At the r2SCAN+D3(BJ) level, HfTiPd4Al2 (P-6m2) shows an atomic volume of 16.1 A^3/atom.

According to rev-vdW-DF2, the neutral Se vacancy (V_Se) (next to 2 Te) in BaTeSe (Imm2) (36-atom host supercell, chemical potentials taken from the elemental phases) (remark: doubtful: it includes the strain energy of another functional's geometry) has a ΔEf of 1.11 eV.

At the r2SCAN level, a Cd-for-Cu substitution (Cd_Cu) (site 2 of 3) in Ni4Cu3Al7 (Amm2) (8.33% Cd substitution) shows an a of 2.923 Å, a cell parameter along the b axis of 4.111 Å, a length of lattice vector c of 28.84 Å, an average bond length at the dopant site (14 nearest neighbors) of 2.768 Å and a change in average atomic volume of 1.533 %.

According to BEEF-vdW, a (100)-oriented Ti2Co2Pd surface (P4/mbm) (10.1 Å thick film) has a theoretical electronic band gap of 0.00 eV.

At the sX-LDA level, a (010)-oriented Ga2Al3AsSb4 surface (Cm) (6.4 Å thick film) shows a theoretical lowest direct band-gap energy E_dir of 0.669 eV.

According to r2SCAN, a (110)-oriented MnIr4 surface (I4/m) (12.7 Å thick film) (remark: not the ground state) has a work function of 5.17 eV.

According to r2SCAN, Fe substituting for Ru in RuB (Immm) (12.5% Fe) has an a of 2.891 Å, a cell parameter along the b axis of 4.900 Å, a length of lattice vector c of 5.663 Å, an average bond length at the dopant site (6 nearest neighbors) of 2.121 Å and a change in average atomic volume of -2.225 %.

At the r2SCAN level, a Ti-for-Hf substitution (Ti_Hf) in HfNbWC3 (P3m1) (1/4 substitution) shows a density of states within about 0.4 eV of the Fermi energy of 0.278 states/eV per atom.

According to HSE06, VNbO4 (Pbcn) (remark: doubtful) has a theoretical electronic band gap of 1.46 eV.

According to mTASK, Ba3Pd2Cd2 (Immm) has a theoretical electronic band gap of 0.00 eV.

At the MACE-MPA-0 (machine-learned potential) level, a (100)-oriented Tl2PtCl5Br surface (I4mm) (10.4 Å thick film) shows a surface energy per unit area of 0.07 J/m2.

According to HSE06, a neutral Ba vacancy in BaZnAlSi2 (I-4m2) (25-atom cell, from the pure elements) (remark: doubtful: it includes the strain energy of another functional's geometry) has a ΔEf of 2.06 eV.

At the MACE-MPA-0 (machine-learned potential) level, Sc2HfP2 (P4/mbm) shows a lowest optical phonon frequency at Γ (imaginary shown as negative) of 78.82 cm^-1.

According to SevenNet-0 (machine-learned potential), AlNbO4 (I41md) has a C44 of 102.0 GPa, a ν_VRH of 0.298, a polycrystalline longitudinal elastic wave velocity vl of 8.395 km/s, a vt (polycrystal) of 4.502 km/s and a Debye temperature from elastic wave velocities of 679.4 K.

According to PBEsol, a substitutional Ga atom (Ga_Ti) in α-Ti (P63/mmc) (5.56% Ga substitution) has a density of states within about 0.4 eV of the Fermi energy of 1.222 states/eV per atom.

According to r2SCAN+SOC, a neutral Au-on-Pd antisite defect (Au_Pd) in ScPdAuZn (F-43m) (supercell of 32 atoms) has a density of states within about 0.4 eV of the Fermi energy of 0.446 states/eV per atom.